First-principles data

r2SCAN predicts that CaSn3S4 [R-3m] has an electronic permittivity of 13.02, a lowest optical vibration at Γ of -36 cm⁻¹ and a highest vibration at Γ, with the longitudinal shift of 299 cm⁻¹.

HSE06 predicts that Mg1 Po1 [P6₃/mmc] has a theoretical band gap of 0.92 eV.

r2SCAN predicts that Be1 Ga2 O4 [Pnma] has an energy of formation of -2.33 eV/atom.

r2SCAN gives half-Heusler MgCuSb a phonon-limited resistivity at 300 K along the best direction in r2SCAN of 25.88 μΩ cm, a ratio of the highest to the lowest resistivity by direction in r2SCAN of 1.00, a phonon-limited resistivity at 77 K by Ziman's formula in r2SCAN of 4.33 μΩ cm, a rise of the phonon-limited resistivity with temperature at 300 K in r2SCAN of 0.358 % per K, a Drude lifetime of the electrons at 300 K in r2SCAN of 39.6 fs and a plasma energy in r2SCAN of 2.18 eV.